According to HSE06, NbVMo$_2$B$_4$ in Amm2 has a density of states within about 0.4 eV of the Fermi energy of 0.332 states/eV per atom. According to MS2, Ta$_3$NbV$_2$N$_3$ in P1 has a density of states within about 0.4 eV of the Fermi energy of 0.483 states/eV per atom.